Relaxed structures from a DFT study of these cases:
- RuO4 adsorbed on a full inhibitor layer of hexanethiol (bound by HexSH → C6H13S* + ½ H2; 5.6 per nm²) on bare TiN(100)
- the reaction [C6H12S]H* + RuO4 → [C6H12S]ORuO2(OH)* at a full inhibitor layer of hexanethiol (bound by HexSH → C6H13S* + ½ H2; 5.6 per nm²) on bare TiN(100)
- the reaction RuO4 → RuO3* + O* at a full inhibitor layer of hexanethiol (bound by HexSH → C6H13S* + ½ H2; 5.6 per nm²) on bare TiN(100)
- RuO4 adsorbed on a full inhibitor layer of hexanethiol (bound by HexSH → C6H13S* + ½ H2; 5.6 per nm²), less one molecule per cell, on bare TiN(100)
- the reaction [C6H13S]* + RuO4 → [C6H13S]ORuO3* at a full inhibitor layer of hexanethiol (bound by HexSH → C6H13S* + ½ H2; 5.6 per nm²), less one molecule per cell, on bare TiN(100)

They can include metastable forms and reference structures, such as a clean host or a free molecule. Learned potentials proposed many of the starting structures, and made any amorphous part.

A slab (C54H117N80O4RuS9Ti80), relaxed in r2SCAN+rVV10 with the first 80 atoms held:
345
Lattice="13.3585 0 0 0 13.3585 0 0 0 30" pbc="T T F"
N 0 0 6
N 6.679 0 6
Ti 4.676 0.668 6
Ti 11.355 0.668 6
N 2.672 1.336 6
N 9.351 1.336 6
Ti 0.668 2.004 6
Ti 7.347 2.004 6
N 5.343 2.672 6
N 12.023 2.672 6
Ti 3.34 3.34 6
Ti 10.019 3.34 6
N 1.336 4.008 6
N 8.015 4.008 6
Ti 6.011 4.676 6
Ti 12.691 4.676 6
N 4.008 5.343 6
N 10.687 5.343 6
Ti 2.004 6.011 6
Ti 8.683 6.011 6
N 0 6.679 6
N 6.679 6.679 6
Ti 4.676 7.347 6
Ti 11.355 7.347 6
N 2.672 8.015 6
N 9.351 8.015 6
Ti 0.668 8.683 6
Ti 7.347 8.683 6
N 5.343 9.351 6
N 12.023 9.351 6
Ti 3.34 10.019 6
Ti 10.019 10.019 6
N 1.336 10.687 6
N 8.015 10.687 6
Ti 6.011 11.355 6
Ti 12.691 11.355 6
N 4.008 12.023 6
N 10.687 12.023 6
Ti 2.004 12.691 6
Ti 8.683 12.691 6
Ti 0 0 8.112
Ti 6.679 0 8.112
N 4.676 0.668 8.112
N 11.355 0.668 8.112
Ti 2.672 1.336 8.112
Ti 9.351 1.336 8.112
N 0.668 2.004 8.112
N 7.347 2.004 8.112
Ti 5.343 2.672 8.112
Ti 12.023 2.672 8.112
N 3.34 3.34 8.112
N 10.019 3.34 8.112
Ti 1.336 4.008 8.112
Ti 8.015 4.008 8.112
N 6.011 4.676 8.112
N 12.691 4.676 8.112
Ti 4.008 5.343 8.112
Ti 10.687 5.343 8.112
N 2.004 6.011 8.112
N 8.683 6.011 8.112
Ti 0 6.679 8.112
Ti 6.679 6.679 8.112
N 4.676 7.347 8.112
N 11.355 7.347 8.112
Ti 2.672 8.015 8.112
Ti 9.351 8.015 8.112
N 0.668 8.683 8.112
N 7.347 8.683 8.112
Ti 5.343 9.351 8.112
Ti 12.023 9.351 8.112
N 3.34 10.019 8.112
N 10.019 10.019 8.112
Ti 1.336 10.687 8.112
Ti 8.015 10.687 8.112
N 6.011 11.355 8.112
N 12.691 11.355 8.112
Ti 4.008 12.023 8.112
Ti 10.687 12.023 8.112
N 2.004 12.691 8.112
N 8.683 12.691 8.112
Ti 4.679 0.68 10.222
Ti 11.343 0.656 10.235
Ti 0.682 2.004 10.222
Ti 7.327 2.002 10.235
Ti 10.028 3.343 10.221
Ti 3.329 3.357 10.242
Ti 5.999 4.705 10.239
Ti 12.682 4.669 10.235
Ti 2.038 6.034 10.226
Ti 8.648 6.008 10.244
N 6.676 6.686 10.237
Ti 4.679 7.352 10.245
Ti 11.367 7.357 10.225
Ti 7.344 8.671 10.23
N 5.349 9.357 10.228
Ti 3.34 9.992 10.234
Ti 10.005 10.009 10.238
Ti 12.707 11.345 10.231
Ti 5.994 11.351 10.218
Ti 1.993 12.675 10.245
Ti 8.693 12.699 10.223
N 13.354 0.001 10.269
N 2.674 1.333 10.275
N 9.343 1.344 10.265
N 5.333 2.687 10.268
N 12.025 2.659 10.266
N 1.33 4.016 10.265
N 8.009 3.999 10.273
N 4.013 5.342 10.273
N 10.675 5.352 10.269
N 0.004 6.669 10.266
N 2.679 8.015 10.251
N 9.351 8.004 10.269
Ti 0.688 8.661 10.257
N 12.027 9.352 10.274
N 1.345 10.668 10.275
N 8.01 10.691 10.273
N 3.996 12.029 10.269
N 10.692 12.007 10.27
N 6.68 13.353 10.268
N 2.019 6.012 12.184
N 4.713 7.377 12.202
N 11.286 0.631 12.289
N 4.728 0.698 12.264
N 0.723 2.031 12.257
N 7.279 1.973 12.29
N 3.269 3.351 12.32
N 10.07 3.37 12.25
N 12.608 4.634 12.282
N 6.032 4.71 12.258
N 8.602 5.971 12.282
N 11.424 7.378 12.253
N 0.651 8.621 12.336
N 7.399 8.697 12.302
N 3.367 10.024 12.265
N 9.954 9.983 12.303
N 5.951 11.362 12.253
N 12.755 11.37 12.258
N 1.94 12.653 12.303
N 8.743 12.722 12.256
Ti 0 0.011 12.378
Ti 2.673 1.313 12.382
Ti 9.341 1.355 12.38
Ti 12.031 2.64 12.369
Ti 5.32 2.671 12.383
Ti 1.305 4.029 12.38
Ti 8.03 3.98 12.364
Ti 10.684 5.36 12.37
Ti 0.005 6.662 12.371
Ti 9.354 7.988 12.37
Ti 12.001 9.374 12.389
Ti 1.362 10.613 12.379
Ti 8.032 10.715 12.377
Ti 10.705 11.998 12.374
Ti 3.982 12.086 12.378
Ti 6.7 13.337 12.381
Ti 5.359 9.436 12.485
Ti 4.013 5.319 12.666
Ti 6.659 6.701 12.658
Ti 2.766 7.91 12.803
O 3.394 6.539 14.132
O 5.474 9.336 14.256
O 6.208 6.813 14.369
S 3.585 0.117 14.531
S 12.943 1.404 14.51
S 8.975 2.751 14.51
S 5.025 3.911 14.549
S 0.823 5.396 14.524
S 10.241 6.781 14.479
S 11.635 10.751 14.523
S 7.614 12.137 14.526
S 2.205 9.517 14.67
Ru 4.591 7.796 14.92
H 8.149 5.699 14.996
H 11.965 4.578 15.092
H 10.777 0.559 15.179
H 6.84 1.885 15.233
H 2.796 3.236 15.191
H 9.465 9.934 15.196
H 5.432 11.402 15.244
H 1.405 12.683 15.222
H 0.084 8.606 15.37
C 12.904 4.741 15.634
C 8.958 6.136 15.585
C 11.733 0.722 15.689
C 7.799 2.078 15.725
C 3.743 3.388 15.722
C 10.425 10.077 15.704
C 6.401 11.506 15.734
C 2.365 12.839 15.726
H 7.955 8.004 15.917
C 1.044 8.784 15.864
H 8.198 1.113 16.046
H 13.258 3.763 15.967
H 10.788 9.087 15.994
H 6.725 10.501 16.013
H 2.726 11.86 16.05
H 12.11 13.1 15.989
H 4.051 2.419 16.12
H 9.415 5.32 16.148
H 1.467 7.817 16.15
H 3.252 5.369 16.383
H 12.292 6.63 16.449
H 7.191 3.964 16.546
C 8.423 7.211 16.513
H 1.809 1.381 16.564
H 11.108 2.577 16.564
O 4.304 7.916 16.571
H 9.85 11.94 16.598
H 5.886 0.012 16.66
H 0.477 10.655 16.747
C 3.602 4.43 16.82
C 12.694 5.68 16.815
C 2.219 0.427 16.909
C 11.565 1.639 16.892
C 7.629 3.028 16.902
H 6.587 6.191 16.944
C 10.271 10.981 16.917
C 6.281 12.394 16.957
H 9.255 7.668 17.056
C 0.894 9.696 17.071
H 4.59 4.633 17.25
H 3.215 0.639 17.318
H 12.556 1.892 17.29
H 8.618 3.276 17.309
H 0.305 5.903 17.275
H 11.264 11.194 17.332
H 10.841 4.737 17.386
H 7.272 12.57 17.392
H 1.653 3.815 17.503
C 7.412 6.651 17.502
H 1.89 9.902 17.482
H 9.729 0.774 17.625
H 5.768 2.206 17.612
H 8.397 10.159 17.598
H 4.379 11.581 17.573
H 0.335 13.023 17.639
H 12.374 8.887 17.755
C 2.65 3.996 17.926
C 11.76 5.095 17.866
H 6.406 8.512 17.854
C 10.73 1.014 18.004
C 6.764 2.441 18.01
C 9.395 10.366 18.003
C 5.37 11.765 18.009
C 1.345 13.219 18.022
H 7.882 5.849 18.085
C 0.015 9.093 18.159
H 11.176 0.057 18.299
H 7.189 1.485 18.339
H 2.98 3.038 18.345
H 12.222 4.206 18.312
H 9.808 9.392 18.295
H 5.762 10.778 18.284
H 1.741 12.247 18.337
C 6.848 7.701 18.446
H 10.918 6.967 18.503
H 0.425 8.121 18.462
H 2.284 6.005 18.613
H 5.067 6.574 18.761
H 0.833 1.749 18.93
H 10.13 2.856 18.941
H 6.155 4.309 18.888
H 4.815 0.244 18.982
C 2.552 5.029 19.042
C 11.392 6.088 18.96
H 7.657 8.147 19.035
H 8.863 12.221 18.957
H 12.859 10.973 19.073
C 1.261 0.784 19.231
C 10.604 1.911 19.229
C 6.618 3.369 19.209
C 9.273 11.244 19.241
C 5.23 12.625 19.257
H 12.304 6.457 19.445
C 5.785 7.129 19.372
C 13.252 9.995 19.38
H 9.595 5.053 19.509
H 3.544 5.165 19.491
H 4.533 8.883 19.496
H 2.277 1.006 19.584
H 11.607 2.176 19.59
H 7.615 3.637 19.584
H 10.276 11.446 19.639
H 0.573 4.488 19.684
H 6.229 12.832 19.666
H 0.896 10.19 19.786
H 7.406 10.44 19.931
H 3.375 11.775 19.932
H 8.816 1.004 19.995
H 4.811 2.484 19.962
C 10.461 5.5 20.011
H 12.797 13.326 20.023
C 1.559 4.658 20.134
H 6.251 6.404 20.051
H 11.37 9.22 20.067
C 5.043 8.189 20.17
C 5.801 2.764 20.343
C 8.406 10.635 20.335
C 4.367 11.998 20.344
C 0.448 0.206 20.381
C 9.812 1.276 20.364
H 10.971 4.676 20.522
H 9.435 7.332 20.535
C 12.366 9.421 20.477
H 1.856 3.702 20.581
H 8.814 9.655 20.614
H 4.797 11.035 20.634
H 10.291 0.334 20.654
H 6.273 1.83 20.669
H 0.89 12.611 20.69
H 1.173 6.689 20.783
H 4.288 7.747 20.825
H 12.763 8.448 20.788
H 5.728 8.768 20.795
C 9.978 6.522 21.03
H 5.114 4.614 21.245
C 1.454 5.724 21.215
H 3.787 0.494 21.315
H 13.265 2.097 21.299
H 9.15 3.101 21.334
H 7.869 12.486 21.334
H 11.85 11.312 21.408
C 5.641 3.701 21.532
C 0.358 1.141 21.579
C 9.671 2.174 21.585
H 10.815 6.969 21.571
C 8.295 11.509 21.576
C 4.226 12.886 21.574
H 2.412 5.861 21.723
C 12.25 10.334 21.689
H 9.306 6.072 21.763
H 6.615 3.996 21.932
H 1.351 1.354 21.983
H 10.65 2.444 21.989
H 0.709 5.465 21.971
H 9.277 11.684 22.024
H 5.201 13.082 22.027
H 13.227 10.503 22.149
H 5.078 3.23 22.341
H 7.659 11.048 22.334
H 3.592 12.424 22.334
H 13.115 0.709 22.381
H 9.107 1.68 22.379
H 11.59 9.911 22.45

A slab (C54H117N80O4RuS9Ti80), relaxed in r2SCAN+rVV10 with the first 80 atoms held:
345
Lattice="13.3585 0 0 0 13.3585 0 0 0 30" pbc="T T F"
N 0 0 6
N 6.679 0 6
Ti 4.676 0.668 6
Ti 11.355 0.668 6
N 2.672 1.336 6
N 9.351 1.336 6
Ti 0.668 2.004 6
Ti 7.347 2.004 6
N 5.343 2.672 6
N 12.023 2.672 6
Ti 3.34 3.34 6
Ti 10.019 3.34 6
N 1.336 4.008 6
N 8.015 4.008 6
Ti 6.011 4.676 6
Ti 12.691 4.676 6
N 4.008 5.343 6
N 10.687 5.343 6
Ti 2.004 6.011 6
Ti 8.683 6.011 6
N 0 6.679 6
N 6.679 6.679 6
Ti 4.676 7.347 6
Ti 11.355 7.347 6
N 2.672 8.015 6
N 9.351 8.015 6
Ti 0.668 8.683 6
Ti 7.347 8.683 6
N 5.343 9.351 6
N 12.023 9.351 6
Ti 3.34 10.019 6
Ti 10.019 10.019 6
N 1.336 10.687 6
N 8.015 10.687 6
Ti 6.011 11.355 6
Ti 12.691 11.355 6
N 4.008 12.023 6
N 10.687 12.023 6
Ti 2.004 12.691 6
Ti 8.683 12.691 6
Ti 0 0 8.112
Ti 6.679 0 8.112
N 4.676 0.668 8.112
N 11.355 0.668 8.112
Ti 2.672 1.336 8.112
Ti 9.351 1.336 8.112
N 0.668 2.004 8.112
N 7.347 2.004 8.112
Ti 5.343 2.672 8.112
Ti 12.023 2.672 8.112
N 3.34 3.34 8.112
N 10.019 3.34 8.112
Ti 1.336 4.008 8.112
Ti 8.015 4.008 8.112
N 6.011 4.676 8.112
N 12.691 4.676 8.112
Ti 4.008 5.343 8.112
Ti 10.687 5.343 8.112
N 2.004 6.011 8.112
N 8.683 6.011 8.112
Ti 0 6.679 8.112
Ti 6.679 6.679 8.112
N 4.676 7.347 8.112
N 11.355 7.347 8.112
Ti 2.672 8.015 8.112
Ti 9.351 8.015 8.112
N 0.668 8.683 8.112
N 7.347 8.683 8.112
Ti 5.343 9.351 8.112
Ti 12.023 9.351 8.112
N 3.34 10.019 8.112
N 10.019 10.019 8.112
Ti 1.336 10.687 8.112
Ti 8.015 10.687 8.112
N 6.011 11.355 8.112
N 12.691 11.355 8.112
Ti 4.008 12.023 8.112
Ti 10.687 12.023 8.112
N 2.004 12.691 8.112
N 8.683 12.691 8.112
Ti 4.677 0.653 10.207
Ti 11.339 0.664 10.235
Ti 0.681 2.012 10.221
Ti 7.351 1.987 10.22
N 5.34 2.676 10.247
Ti 10.034 3.348 10.219
Ti 3.322 3.36 10.243
Ti 6.014 4.707 10.214
Ti 12.687 4.676 10.239
Ti 2.029 6.02 10.213
Ti 8.656 6.01 10.234
N 6.68 6.682 10.233
Ti 11.365 7.358 10.221
Ti 0.662 8.683 10.232
Ti 7.325 8.675 10.239
N 5.342 9.344 10.233
Ti 3.358 10.013 10.227
Ti 10.001 10.008 10.24
Ti 5.994 11.336 10.229
Ti 12.694 11.363 10.223
Ti 1.985 12.688 10.235
Ti 8.691 12.691 10.222
N 13.351 0.013 10.268
N 2.676 1.337 10.269
N 9.349 1.342 10.262
N 12.027 2.667 10.264
N 1.331 4.022 10.273
N 8.016 3.996 10.262
N 4.013 5.34 10.258
N 10.68 5.355 10.268
N 0.007 6.677 10.268
Ti 4.683 7.338 10.31
N 2.676 8.019 10.264
N 9.345 8.008 10.275
N 12.018 9.363 10.271
N 1.34 10.682 10.261
N 8.005 10.686 10.274
N 3.993 12.028 10.265
N 10.687 12.012 10.268
N 6.681 13.342 10.266
N 4.733 0.689 12.236
Ti 5.342 2.659 12.233
N 2.053 6.033 12.233
N 11.418 7.388 12.25
N 12.741 11.395 12.249
N 11.285 0.641 12.291
N 0.729 2.045 12.254
N 7.284 1.96 12.271
N 10.079 3.372 12.255
N 6.038 4.643 12.277
N 12.615 4.646 12.29
N 8.622 5.961 12.272
N 4.69 7.335 12.334
N 0.641 8.677 12.333
N 7.383 8.703 12.327
N 3.337 10.049 12.262
N 9.948 9.984 12.304
Ti 1.339 10.67 12.343
N 5.938 11.351 12.271
N 1.939 12.677 12.304
N 8.74 12.722 12.257
Ti 13.349 0.034 12.372
Ti 2.682 1.341 12.383
Ti 9.333 1.36 12.372
Ti 12.032 2.656 12.371
N 3.314 3.308 12.357
Ti 1.311 4.045 12.379
Ti 8.028 3.975 12.354
Ti 10.687 5.368 12.376
Ti 13.35 6.678 12.376
Ti 2.655 7.977 12.431
Ti 9.364 8 12.378
Ti 12.009 9.385 12.384
Ti 8.014 10.705 12.381
Ti 10.696 12.007 12.374
Ti 3.978 12.091 12.36
Ti 6.708 13.324 12.377
Ti 4.008 5.31 12.49
Ti 6.697 6.656 12.603
Ti 5.336 9.417 12.628
O 5.209 9.197 14.316
O 6.522 6.714 14.351
O 2.518 8.276 14.375
S 3.6 0.221 14.532
S 12.926 1.474 14.508
S 8.883 2.783 14.494
S 0.823 5.539 14.491
S 10.268 6.804 14.488
Ru 4.62 7.215 14.533
S 11.62 10.81 14.514
S 7.609 12.106 14.527
S 4.513 4.825 14.837
S 2.174 9.804 14.812
H 6.655 2.008 15.06
H 8.256 5.646 15.112
H 10.739 0.671 15.156
H 12.016 4.683 15.164
H 5.412 11.363 15.197
H 1.425 12.756 15.166
H 9.49 9.947 15.261
H 2.383 3.776 15.392
C 7.591 2.159 15.615
C 11.688 0.834 15.678
C 12.96 4.907 15.674
C 9.048 6.15 15.663
C 10.457 10.129 15.74
C 6.374 11.456 15.703
C 2.369 12.927 15.697
H 0.249 8.823 15.797
C 3.305 4.002 15.929
H 7.99 7.996 15.926
H 7.919 1.173 15.953
H 13.355 3.958 16.047
H 10.86 9.158 16.042
H 6.681 10.442 15.972
H 2.757 11.957 16.024
H 12.045 13.216 16.01
C 0.986 9.557 16.136
H 3.794 3.052 16.173
O 4.482 7.485 16.249
H 0.472 10.522 16.202
H 9.572 5.391 16.252
H 6.941 4.037 16.429
H 12.234 6.782 16.421
H 11.075 2.721 16.493
H 1.686 1.401 16.599
C 8.466 7.234 16.554
H 9.872 12.002 16.609
H 5.869 13.323 16.626
C 7.388 3.105 16.787
C 12.739 5.893 16.815
C 2.145 0.457 16.91
C 11.506 1.782 16.854
H 2.538 5.747 16.898
H 6.642 6.183 16.949
C 10.305 11.053 16.94
C 6.248 12.342 16.929
H 9.272 7.726 17.108
H 8.367 3.367 17.207
C 3.054 4.824 17.179
H 0.349 6.225 17.205
H 12.49 2.026 17.275
H 11.298 11.28 17.349
H 3.114 0.703 17.362
H 2.067 8.186 17.407
H 7.237 12.506 17.376
H 9.638 0.95 17.536
H 5.538 2.236 17.484
H 11.004 4.834 17.519
C 7.435 6.674 17.524
C 1.622 9.186 17.466
H 4.33 11.561 17.528
H 0.295 12.871 17.494
H 4.014 5.141 17.597
H 8.443 10.216 17.629
H 2.455 9.869 17.672
H 1.321 3.697 17.815
H 6.308 8.475 17.754
C 10.626 1.192 17.949
C 6.525 2.499 17.888
C 11.91 5.285 17.94
C 1.271 13.107 17.94
C 9.436 10.444 18.035
C 5.317 11.734 17.975
H 6.974 1.555 18.221
C 2.266 4.062 18.237
H 7.903 5.904 18.153
H 1.729 12.14 18.188
H 11.055 0.24 18.284
H 9.862 9.482 18.348
H 5.689 10.744 18.264
H 12.464 4.458 18.4
C 6.8 7.74 18.403
H 13.141 8.561 18.404
H 2.826 3.167 18.537
H 11.011 7.146 18.533
C 0.593 9.277 18.587
H 0.127 10.272 18.564
H 9.995 3.055 18.824
H 5.854 4.348 18.757
H 5.042 6.591 18.782
H 4.78 0.234 18.916
H 8.913 12.323 18.948
H 0.528 1.472 19.001
C 11.505 6.289 19.01
H 7.575 8.271 18.97
C 10.461 2.118 19.148
C 6.356 3.431 19.08
C 1.061 0.54 19.223
H 1.358 5.775 19.167
C 5.172 12.612 19.211
C 9.292 11.342 19.257
H 7.348 3.743 19.437
C 5.769 7.165 19.364
H 11.453 2.394 19.532
C 1.976 4.917 19.464
H 9.714 5.243 19.549
H 12.402 6.688 19.499
H 4.487 8.898 19.486
H 2.036 0.841 19.628
H 6.166 12.806 19.636
H 10.284 11.527 19.691
H 2.917 5.344 19.838
H 8.652 1.224 19.878
H 4.609 2.462 19.869
H 7.379 10.601 19.887
H 3.286 11.816 19.855
H 12.707 12.762 19.856
H 6.262 6.461 20.045
H 1.645 8.052 20.019
C 1.188 9.049 19.97
C 10.573 5.696 20.059
H 2.009 9.76 20.128
C 5.585 2.804 20.234
H 0.361 3.705 20.203
C 5.034 8.233 20.16
C 9.638 1.504 20.272
C 8.371 10.764 20.324
C 4.275 12.014 20.286
C 0.298 13.112 20.282
H 0.868 12.209 20.532
H 10.11 0.568 20.592
H 6.11 1.903 20.573
C 1.281 4.162 20.587
H 11.085 4.876 20.575
H 9.542 7.529 20.563
H 8.735 9.773 20.619
H 4.672 11.039 20.587
H 5.731 8.843 20.742
H 1.918 3.328 20.91
H 4.311 7.799 20.855
H 12.744 8.444 20.974
H 13.025 10.17 20.994
H 4.823 4.641 21.099
C 10.074 6.718 21.068
C 0.169 9.2 21.092
H 3.716 0.525 21.243
H 8.962 3.354 21.185
H 12.787 1.445 21.324
H 7.863 12.637 21.298
C 5.385 3.755 21.405
C 0.028 0.558 21.545
C 9.462 2.425 21.47
H 0.293 5.874 21.478
C 4.131 12.908 21.511
H 10.901 7.161 21.629
C 8.249 11.648 21.558
H 6.346 4.098 21.8
C 0.952 5.053 21.777
H 9.387 6.269 21.788
H 10.429 2.693 21.904
H 0.963 0.899 21.998
H 9.222 11.793 22.036
H 5.102 13.085 21.98
H 4.841 3.277 22.223
H 1.86 5.495 22.195
H 8.866 1.951 22.253
H 7.575 11.212 22.298
H 3.475 12.46 22.261
H 12.849 13.328 22.291
C 0.799 9.085 22.473
H 0.453 4.498 22.574
H 1.3 8.121 22.595
H 1.55 9.866 22.623
H 0.057 9.179 23.267
